Calculated properties

Task: estimate the transition-state theory on r2SCAN+rVV10 result for SiH3(NSi2H6) adsorbed on a full inhibitor layer of aniline (bound by aniline → C6H6N* + ½ H2; 2.7 per nm²) on pristine W(110) (1.48 nm² periodic slab, gas held at 10 Pa) (remark: not checked against measurements; it binds more strongly between the inhibitors; with estimated vibrations).
Answer: lg θeq for molecular adsorption at 250 °C, with no reactions considered -6.6

Task: estimate the transition-state theory on r2SCAN+rVV10 result for the reaction O-H* + NiCp2 → O-Ni(C5H5)* + CpH (NiCp2 = bis(cyclopentadienyl)nickel) at a full inhibitor layer of (dimethylamino)trimethylsilane (bound by SiMe3(NMe2) + H* → SiC3H9* + C2H7N; 2.8 per nm²) on amorphous SiO2 with 4.1 OH per nm² (1.45 nm² cell, gas at 10 Pa) (remark: not checked against measurements; one patch of a glass that a learned potential made; the slab has a lower form; with estimated vibrations).
Answer: Arrhenius activation energy of the reaction from the adsorbed state at 250 °C 2.64 eV, log10(ν / s⁻¹) of the reaction out of the adsorbed state at 250 °C 12.3, base-10 logarithm of the unimolecular rate constant from the adsorbed state in s⁻¹ at 250 °C -13.1, log10 of the back-reaction rate constant in s⁻¹ at 250 °C 5.3 and decadic logarithm of the reaction probability per incident molecule at 250 °C -25.1

Task: estimate the transition-state theory on ωB97M-V//r2SCAN+rVV10 result for the reaction O-H* + Ru(C6H6)(chd) → O-Ru(C6H6)(chd·H)* (Ru(C6H6)(chd) = (benzene)(1,3-cyclohexadiene)ruthenium) on β-Si3N4(0001) with 6.0 OH and 6.0 NH per nm² (1.50 nm² cell, gas at 10 Pa) (remark: r2SCAN+rVV10 missed its lab check on sticking probabilities; a lower path may exist; the saddle may be that of another motion; the slab has a lower form).
Answer: Arrhenius activation energy of the reaction from the adsorbed state at 250 °C 0.84 eV, base-10 logarithm of the unimolecular rate constant from the adsorbed state in s⁻¹ at 250 °C 4.5, log10 of the back-reaction rate constant in s⁻¹ at 250 °C 11.3 and log10(forward TOF / s⁻¹) at 250 °C, without the back reaction -2.2

Q: What does transition-state theory on r2SCAN+rVV10 give for the reaction [C6H6N]* + HfCl4 → Cl* + [C6H6N]HfCl3 at a full inhibitor layer of aniline (bound by aniline + OH* → C6H6N* + H2O; 4.6 per nm²) on hydroxylated m-HfO2(-111) (2.3 terminal OH/nm², 2.3 bridging OH/nm²) (1.31 nm² periodic slab, gas held at 10 Pa) (remark: not checked against measurements; a higher saddle may lie on the way; an unconfirmed saddle; with estimated vibrations)?
A: The base-10 logarithm of the per-site net rate in s⁻¹ at 150 °C, assuming no competing reactions is -30.4, the base-10 logarithm of the per-site net rate in s⁻¹ at 250 °C, assuming no competing reactions is -24.9 and the base-10 logarithm of the per-site net rate in s⁻¹ at 350 °C, assuming no competing reactions is -21.1.